Simulation summary

CrB-type NiB
functional: PBE
average DOS within approximately ±0.2 eV of the Fermi level: 0.298 states/eV per atom
average vF: 4.571 10⁵ m/s

ordered Ga0.8Al0.2Sb in #8, Sn-on-Sb substitution (site 1 of 5), 1 in 15
functional: LDA
cell length a: 7.418 Å
b-axis lattice constant: 4.286 Å
cell length c: 17.62 Å
average distance from the dopant site to its 4 nearest neighbors: 2.589 Å
volume change per atom: -0.088 %

PbGe in #216
functional: PBEsol
cell length a: 6.322 Å

ordered Ga0.6Al0.4P in #160
functional: PET-OMAD-S+D3(BJ) (machine-learned potential)
V/N: 19.7 Å3/atom